First-principles data

r²SCAN+U run on Co1 O8 V3 in Iba2, #45 finished: electron density of states mass = 4.4 m_e, effective density of conduction states at 300 K = 2.3e+20 per cm³, distance to the next conduction band of its spin = 0.04 eV, hole mass = 12 m_e, hole density of states mass = 11 m_e, effective density of valence states at 300 K = 8.9e+20 per cm³
r²SCAN+rVV10 run on C11H10N2O2 in P21, #4 finished: electron density of states mass = 8.0 m_e, effective density of conduction states at 300 K = 5.6e+20 per cm³, distance to the next conduction band = 0.21 eV, hole mass = 7.7 m_e, hole density of states mass = 9.1 m_e, effective density of valence states at 300 K = 6.9e+20 per cm³
r²SCAN+rVV10 run on C17H38N4O3 in P1 finished: electron density of states mass = 8.5 m_e, effective density of conduction states at 300 K = 6.3e+20 per cm³, distance to the next conduction band = 0.21 eV, hole mass = 14 m_e, hole density of states mass = 11 m_e, effective density of valence states at 300 K = 8.8e+20 per cm³
DFT (r2SCAN) run on ordered Cd0.25Zn0.75O in P3m1, #156 finished: electron density of states mass = 0.15 m_e, effective density of conduction states at 300 K = 1.5e+18 per cm³, distance to the next conduction band = 2.36 eV, hole mass = 2.5 m_e, hole density of states mass = 4.2 m_e, effective density of valence states at 300 K = 2.1e+20 per cm³
DFT (r2SCAN) run on Gd1 O6 Sb1 Ti1 in P312, #149 finished: electron density of states mass = 1.2 m_e, effective density of conduction states at 300 K = 3.4e+19 per cm³, distance to the next conduction band of its spin = 0.60 eV, distance to the conduction bottom of the other spin = 0.00 eV, hole mass = 4.0 m_e, hole density of states mass = 7.8 m_e
r²SCAN+U run on K3 Mo1 O9 Ta2 in C2/m, #12 finished: electron density of states mass = 1.4 m_e, effective density of conduction states at 300 K = 4.4e+19 per cm³, distance to the next conduction band of its spin = 0.04 eV, hole mass = 1.6 m_e, hole density of states mass = 4.2 m_e, effective density of valence states at 300 K = 2.1e+20 per cm³
r²SCAN+rVV10 run on Cl6 H12 N4 Pt1 Sn1 in Cmce, #64 finished: electron density of states mass = 1.4 m_e, effective density of conduction states at 300 K = 4e+19 per cm³, distance to the next conduction band = 0.60 eV, hole mass = 45 m_e, hole density of states mass = 24 m_e, effective density of valence states at 300 K = 3e+21 per cm³
r²SCAN+U+rVV10 run on KCu2MoBr8 in P-1 finished: electron density of states mass = 4.5 m_e, effective density of conduction states at 300 K = 2.4e+20 per cm³, distance to the next conduction band of its spin = 0.12 eV, hole mass = 4.8 m_e, hole density of states mass = 7.4 m_e, effective density of valence states at 300 K = 5e+20 per cm³
r²SCAN+rVV10 run on ordered InI0.2Cl0.8 in C2/m, #12 finished: electron density of states mass = 0.57 m_e, effective density of conduction states at 300 K = 1.1e+19 per cm³, distance to the next conduction band = 0.69 eV, hole mass = 0.34 m_e, hole density of states mass = 0.53 m_e, effective density of valence states at 300 K = 9.7e+18 per cm³
r²SCAN+rVV10 run on La1 Na3 Nd2 Se6 in C2/m, #12 finished: electron density of states mass = 1.3 m_e, effective density of conduction states at 300 K = 3.6e+19 per cm³, distance to the next conduction band = 0.38 eV, hole mass = 1.2 m_e, hole density of states mass = 3.4 m_e, effective density of valence states at 300 K = 1.5e+20 per cm³
r²SCAN+rVV10 run on Cs2NaSe2 in C2/m finished: electron density of states mass = 1.3 m_e, effective density of conduction states at 300 K = 3.7e+19 per cm³, distance to the next conduction band = 0.76 eV, hole mass = 3.8 m_e, hole density of states mass = 4.2 m_e, effective density of valence states at 300 K = 2.1e+20 per cm³
r²SCAN+rVV10 run on Au1 Br2 H1 Rb4 in P2/m, #10 finished: electron density of states mass = 0.90 m_e, effective density of conduction states at 300 K = 2.1e+19 per cm³, distance to the next conduction band = 0.24 eV, hole mass = 11 m_e, hole density of states mass = 9.5 m_e, effective density of valence states at 300 K = 7.4e+20 per cm³
r²SCAN+rVV10 run on C5H3N3O2 in P21/c, #14 finished: electron density of states mass = 2.2 m_e, effective density of conduction states at 300 K = 7.9e+19 per cm³, distance to the next conduction band = 0.16 eV, hole mass = 3.4 m_e, hole density of states mass = 3.7 m_e, effective density of valence states at 300 K = 1.8e+20 per cm³
r²SCAN+rVV10 run on Au1 Br2 Cl4 Cs2 Cu1 in I4/mmm, #139 finished: electron density of states mass = 2.3 m_e, effective density of conduction states at 300 K = 8.8e+19 per cm³, distance to the next conduction band = 3.10 eV, hole mass = 0.39 m_e, hole density of states mass = 1.3 m_e, effective density of valence states at 300 K = 3.5e+19 per cm³
r²SCAN+rVV10 run on ordered In0.875Al0.125Sb in F-43m, #216 finished: electron density of states mass = 0.026 m_e, effective density of conduction states at 300 K = 1e+17 per cm³, distance to the next conduction band = 0.43 eV, hole mass = 0.34 m_e, hole density of states mass = 1.2 m_e, effective density of valence states at 300 K = 3.4e+19 per cm³
r²SCAN+rVV10 run on K2 Pb1 Te6 Th2 in C2/m, #12 finished: electron density of states mass = 1.5 m_e, effective density of conduction states at 300 K = 4.5e+19 per cm³, distance to the next conduction band = 0.11 eV, hole mass = 1.3 m_e, hole density of states mass = 2.2 m_e, effective density of valence states at 300 K = 7.9e+19 per cm³